DFT results

Calculations on Fe$_{3}$Ni$_{4}$Pt (Pmma, #51) with r2SCAN yield a net magnetization of 1.50 μB per atom.

With r2SCAN+U, we obtain for CLi$_{2}$O$_{7}$PV (P2$_{1}$, #4) a net magnetization of 0.17 μB per atom.

Calculations on AgBr$_{5}$Mn (P1, #1) with r2SCAN+U+rVV10 shifted to the HSE06 gap yield a calculated onset–gap separation (E$_{onset}$ − E$_{gap}$) of 0.02 eV, an optical absorption edge at 10 μm⁻¹ (direct transitions only) of 0.97 eV, a direct absorption coefficient at 589 nm of 28 per μm and a photovoltaic efficiency limit of a 0.5 μm film from direct optical transitions of 29.5 %.

With r2SCAN, we obtain for Ba$_{2}$Ge$_{4}$Ni$_{5}$ (C2/m, #12) a Bader partial charge averaged over Ba sites of 1.25 e, a Bader partial charge averaged over Ni sites of -0.23 e and a Bader partial charge averaged over Ge sites of -0.34 e.

With r2SCAN, we obtain for La$_{2}$SrZn$_{3}$ (P4/mmm, #123) a Bader partial charge averaged over Sr sites of 1.24 e, a Bader partial charge averaged over La sites of 1.12 e and a Bader partial charge averaged over Zn sites of -1.16 e.

Calculations on CoCu$_{2}$F$_{9}$Rb$_{3}$ (Cm, #8) with HSE06 yield a calculated band gap of 3.03 eV.

With r2SCAN, we obtain for B$_{6}$Nd$_{2}$Re$_{3}$ (C2/c, #15) an absorption cross section per particle volume (C$_{abs}$/V) for a small sphere immersed in water, 400 to 700 nm of 11 μm²/μm³ and an absorption cross section per particle volume (C$_{abs}$/V) for a small sphere immersed in water, 700 to 1350 nm of 4.5 μm²/μm³.

With r2SCAN+rVV10, we obtain for AgInMgSe$_{3}$ (Cm, #8) a hole eff. mass (b direction) of 0.30 m0, a m$_{h}$ at 2° to [001] of 2.6 m0 and an effective hole mass along a direction tilted 2° from the normal to the b–c plane of 13 m0.

Calculations on Al$_{4}$IrPd$_{3}$ (R3, #146) with r2SCAN yield a calculated fundamental gap including spin–orbit effects of 0.00 eV.

Calculations on In$_{3}$Ni$_{12}$Ta (P4/mmm, #123) with r2SCAN yield a formation energy from the elements of -0.14 eV atom⁻¹.

Calculations on C$_{2}$Hf$_{2}$Ta (C2/c, #15) with r2SCAN (remark: metallic, and in good metals electrons carry most of the heat) yield a K/μ of 1.48, a longitudinal acoustic velocity of 5.46 km/s, a shear-wave speed c$_{s}$ of 3.26 km/s, a mean acoustic wave velocity of 3.60 km/s, a θ$_{D}$ of 442 K and a κ$_{min}$ of 1.1 W/(m K).

Calculations on C$_{14}$H$_{28}$MnN$_{6}$O$_{4}$S$_{2}$ (P$\bar{1}$, #2) with r2SCAN+rVV10 yield a V/N of 9.4 Å^3/atom.

With r2SCAN, we obtain for MgPt$_{6}$Ru (C2/m, #12) a net magnetization of 0.33 μB per atom.

With r2SCAN, we obtain for Fe2Ni5 (C2/c) a DOS(E$_{F}$) of 0.88 per eV per atom.

With r2SCAN+rVV10, we obtain for CsSe$_{3}$TmZn (Cmcm, #63) a shortest Zn–Se bond length of 2.42 angstrom, a shortest Tm–Se bond length of 2.82 angstrom and a shortest Cs–Se bond length of 3.60 angstrom.

Calculations on Cu$_{4}$P$_{2}$Y (P4$_{2}$/mnm, #136) with r2SCAN yield a bulk modulus K of 132 GPa.